Calculated properties

DD-PBE0 on HSE06 geometries gives an aluminum–nitrogen defect pair (Al$_\text{Ti}$–N$_\text{O}$) in anatase titanium dioxide [I4$_{1}$/amd] (charge +1, spin 1/2, about Cs symmetry, nucleus: Al with 4 O at 1.77 to 1.89 Å and 1 N at 1.88 Å, part of the defect, 1.88 Å from the atom with the most spin) (remark: the isotropic part lacks core polarization) a ²⁷Al isotropic hyperfine coupling constant of -21.7 MHz and an axial part b of the aluminum-27 hyperfine interaction (A∥ = A$_{iso}$ + 2b) of 0.79 MHz.

r2SCAN with HSE06 band edges gives cobalt in an interstitial position in silicon carbodiimide nitride (Si$_{2}$CN$_{4}$) [Aea2] (remark: a lower state may be missing; less sure for a partly filled d or f shell; the host's gap may be too narrow) a (+/0) charge transition level above the VBM of 3.09 eV and a donor ionization energy (+/0) of 2.69 eV.

B3LYP-D4/C-PCM gives the aqueous etching reaction in which HF acts with HCl to split the Si–N bond of Si(NHSiH$_{3}$)(NH$_{2}$)$_{2}$-NHSiH$_{3}$ (a model cluster for Si3N4) (microsolvated by 3 additional H2O, c(preassociated etchant) = 1 mol/L, associative path) (remark: this method missed its lab check; probably overstates the barrier, as another protonated group would leave first; ωB97M-V's Si-N barriers are far below those from measured etch rates) a free energy rise between the two structures that determine the ωB97M-V barrier (25 °C) of 57.8 kJ mol⁻¹.

HSE06 on r2SCAN geometries gives a Zn atom (bonded to 4 O; 3.18 Å from the defect) at interstitial H (charge -1; as H on metal; nearest metals Zn at 1.6 Å, Ga at 1.8 Å, Ga at 2.9 Å, Zn at 3.1 Å and Zn at 3.2 Å) in a-GaZnO (Ga:Zn = 2:1) (remark: such values missed their lab check; a learned potential made the glass; usually not the lowest form at this charge) a ⁶⁷Zn quadrupolar coupling constant C_Q of -26.6 MHz.

r2SCAN on HSE06 geometries gives a ruthenium substitutional on zirconium in monoclinic zirconium dioxide (charge +1, spin 3/2, about C1 symmetry, nucleus: O with 1 Ru at 1.91 Å and 2 Zr at 2.26 to 2.27 Å, 1.91 Å from the atom with the most spin) a C$_{Q}$(¹⁷O) of -4.86 MHz and a net spin within the atom's Voronoi cell of 0.229 electrons.

BEEF-vdW on rev-vdW-DF2 geometries predicts that an ordered monolayer of the silanetriol C12H28O3Si (O-H* + R-Si(OH)3 → O-Si(OH)2R* + H2O, R = dodecyl) on hydroxylated rutile SnO2(110), with 4.7 terminal OH and 4.7 bridging OH per nm² (molecules packed at 4.66 per nm², 2 to a cell) (remark: not checked against measurements; sensitive to the slab's thickness; the silanes aren't cross-linked; includes a rearrangement of the surface) has an energy of reaction per attached molecule starting from the unfunctionalised substrate and the gas (negative if downhill) of -0.56 eV.

r²SCAN predicts that a free-standing 1.6 nm diameter [100] nanowire of TiN [Fm-3m] (90 atoms per repeat, as Ti45N45, 300 K, current along the wire) (remark: not checked against measurements) has a ballistic Landauer conductance at μ − E$_{F}$ = -0.2 eV of 21.4 G₀, a ballistic Landauer conductance at μ − E$_{F}$ = -0.1 eV of 24.7 G₀, a ballistic Landauer conductance at μ − E$_{F}$ = +0.1 eV of 27.4 G₀ and a ballistic Landauer conductance at μ − E$_{F}$ = +0.2 eV of 26.6 G₀.

HSE06 on r2SCAN geometries gives an O atom (bonded to 3 In and 1 Ga at 1.98 to 2.28 Å) in a-In–Ga–Zn–O with cation ratio In:Ga:Zn = 2:3:1 (undefected host, quenched structure no. 8) (remark: such values missed their lab check; a learned potential made the glass) a ¹⁷O quadrupole coupling C_Q (eQV_zz/h) of -2.63 MHz.

HSE06 on r2SCAN geometries gives a Zn atom (bonded to 4 O; 2.82 Å from the defect) at interstitial H (charge -1; as H on metal; nearest metals Zn at 1.7 Å, Zn at 1.8 Å, Zn at 2.8 Å, Zn at 3.3 Å and Zn at 3.4 Å) in a-GaZnO (Ga:Zn = 1:5) (remark: such values missed their lab check; a learned potential made the glass; usually not the lowest form at this charge) a ⁶⁷Zn quadrupolar coupling constant C_Q of -35.1 MHz.

rev-vdW-DF2 gives the band of the rock of CH3 bonded to N (mixed with the Hf-N stretch of N bonded to two C and Hf; skeletal bend at N bonded to two C and two Ru; the 4th highest in wavenumber of 4 such; 2 modes per cell) at the reacting site after the step Hf(NMe2)4 → Hf(NMe2)3* + NMe2* on uncovered (0001) face of ruthenium (cell area 1.0 nm²) (remark: not checked against measurements; the product may have lower forms) an out-of-plane IR intensity per cell of 5.0 km/mol.

DD-RSH-CAM predicts that Ga on Ta's site in Aurivillius-phase SrBi2Ta2O9 [Cmc21] has a distance between Ga and its nearest neighbor O in the +2 charge state of 1.85 Å, a Ga dopant offset from the lattice site at q = +2 of 0.30 Å, a distance between Ga and its nearest neighbor O in the +1 charge state of 1.83 Å, a Ga dopant offset from the lattice site at q = +1 of 0.41 Å, a distance between Ga and its nearest neighbor O in the -2 charge state of 1.92 Å and a Ga dopant offset from the lattice site at q = -2 of 0.03 Å.

r²SCAN predicts that a Ga atom (bonded to 5 O; to 4 O without the defect; 3.07 Å from the defect) at interstitial H (charge +1; as a hydroxyl; nearest metals Ga at 2.3 Å, Ga at 2.4 Å, Ga at 2.7 Å, Ga at 2.9 Å and Ga at 3.0 Å) in amorphous Ga-Zn oxide (Ga:Zn = 5:1) (remark: such values missed their lab check; a learned potential made the glass) has a ⁷¹Ga quadrupolar coupling constant C_Q of -25.1 MHz and a η (EFG) of 0.62.

rev-vdW-DF2 gives CH$_{3}$C adlayer on Al-terminated NiAl(100) (surface cell area 1.0 nm²) (remark: not checked against measurements) a ΔE$_{f}$ per adsorbate at 7.0 nm^-2 vs. CH$_{4}$(g) and H$_{2}$(g), mean of 2.00 eV and a ΔE$_{f}$ per adsorbate at 8.0 nm^-2 vs. CH$_{4}$(g) and H$_{2}$(g), mean of 2.06 eV.

PBE0-D3(BJ)/SMD//B3LYP-D4 gives the H$_{3}$PO$_{4}$-aided breaking of the Si-Si bond by H2O under aqueous conditions in silicon modeled as the cluster SiH$_{2}$F-SiH$_{3}$ (3 additional explicit water molecules, 1 M etchant, associative mechanism) (remark: this method missed its lab check; the vibrations don't confirm a saddle) a Gibbs energy of activation at 25 °C taken as the largest increase from the reactants or any preceding minimum of 101.7 kJ mol⁻¹ and a decadic logarithm of the Eyring–Polanyi rate per bond in s⁻¹ at 25 °C with etchant at 1 mol dm⁻³ of -5.0.

ωB97M-V/SMD//B3LYP-D4 predicts that the aqueous cleavage of the Si-Ge bond of SiH2(GeH3)-GeH3 (a cluster model of SiGe) by HF with H3O⁺ (3 further explicit waters, etchant at 1 mol/L, its parts already together, associative path) (remark: this method missed its lab check; no saddle was found, so a constrained structure stands in for it; in ωB97M-V/SMD it lies below a neighboring minimum, so is no barrier from that side) has a ΔG(isolated reactants → transition state 2) for cleavage of the Si–Ge bond at 25 °C of 128.1 kJ mol⁻¹.

DD-PBE0 on HSE06 geometries predicts that a substitutional nickel dopant in cubic diamond (carbon) (charge -1, spin 3/2, about Td symmetry, nucleus: Ni with 4 C at 1.77 Å, part of the defect and with the most spin) has a net spin within the atom's Voronoi cell of 1.387 electrons.

B2GP-PLYP-D3(BJ)//ωB97X-D3(BJ) predicts that the gas-phase ion-pair formation e⁻ + CrCp(CO)2(NO) → CrCp(CO)2⁺ + NO⁻ + e⁻ (remark: not checked against measurements; the double hybrid and the other functionals disagree) has a thermochemical reaction threshold ΔE(0 K) of 10.79 eV.

HSE06 on r2SCAN geometries predicts that an In atom (bonded to 5 O at 2.08 to 2.20 Å) in amorphous In-Ga-Zn oxide (In:Ga:Zn = 1:4:1) (defect-free, quenched sample 3) (remark: such values missed their lab check, which had only other elements; a learned potential made the glass) has a ¹¹⁵In NMR quadrupolar coupling parameter C_Q of 250 MHz.

PBEsol predicts that the solute element Ge at the (111)-oriented free surface of copper (Cu) [Fm$\bar{3}$m] (Ge adatom at an fcc hollow site on the terrace, unreconstructed vicinal (557) surface, A-type steps, terrace width 12.4 Å, one Ge per 7.6 Å of step length) has a perpendicular distance d$_{⊥}$ above the bulk-terminated terrace of 1.79 Å and a closest Ge-Cu contact of 2.37 Å.

PBEsol predicts that the band of the in-plane vibration of H bonded to three Mo (mixed with the up-and-down vibration of H bonded to three Mo; 2 modes per cell) at the reacting site after the step BH3 → BH2* + H* on uncovered (110) face of molybdenum (cell area 1.1 nm²) (remark: not checked against measurements; the product may have lower forms) has an out-of-plane IR intensity per cell of 0.3 km/mol.

LAK on r2SCAN geometries gives an O vacancy with one H 4.1 Å away (charge 0; as H on metal; the missing O was bonded to 1 In and 2 Ga; the metals nearest to the vacant site are In at 1.7 Å, Ga at 2.3 Å, Zn at 2.3 Å, Zn at 3.8 Å and Ga at 3.8 Å) in low-density amorphous InGaZnO$_{4}$ (4.75 g/cm³) (remark: not checked against measurements; a learned potential made the glass; this form is never the stable one in HSE06) an overall ESR hyperfine broadening from In, Ga and H nuclei (standard deviation σ) of 559.2 mT, an overall ESR hyperfine broadening from In, Ga and H nuclei (standard deviation σ, single dominant nucleus excluded) of 5.6 mT and a spin delocalization (participation ratio, fraction of the ~170-atom cell) of 0.028.

r2SCAN molecular dynamics gives one impact of a neutral 25 eV He atom on W(100) without adsorbates (incident at 90° to the surface plane, undeflected path 1.45 and 1.35 Å from W atoms at the top and 1.5 Å below it, respectively, target temperature 0 K, depth increasing inward from the highest host atom) (remark: one trajectory, not a mean) a projectile–nearest-atom separation at 12.1 fs of 1.54 Å, a projectile–nearest-atom separation at 14.4 fs of 1.39 Å, a projectile–nearest-atom separation at 25.6 fs of 1.07 Å, a projectile–nearest-atom separation at 56.6 fs of 1.34 Å, a projectile–nearest-atom separation at 134.8 fs of 1.84 Å and a projectile–nearest-atom separation at 258.9 fs of 1.46 Å.

r2SCAN ΔSCF gives an aluminum–silicon defect pair (Al$_\text{Si}$–Si$_\text{Hf}$) in hafnon (hafnium silicate) (charge -1, atom: O with 1 Al at 1.74 Å and 2 Hf at 2.03 to 2.20 Å, 1.7 Å from the defect) (remark: such values missed their lab check) an O 1s core-level shift (CLS) referenced to the ideal bulk crystal of -1.25 eV, an initial-state component of the oxygen 1s XPS chemical shift, referenced to the defect-free host of -1.08 eV and a screening contribution to the O 1s binding-energy shift with respect to the pristine crystal of -0.17 eV.

ωB97X-D3(BJ) predicts that the gas-phase oxygen transfer Cu(hfac) + N2O → CuO(hfac) + N2 (hfac: hexafluoroacetylacetonate) has a transition-state entropy at 298 K and 1 bar relative to the separated reactants, triplet path, step 2 of 2 of -133.8 J/(mol K) and a zero-point energy contribution to the TS enthalpy, step 2 of 2, triplet path, relative to isolated reactants of -7.3 kJ mol⁻¹.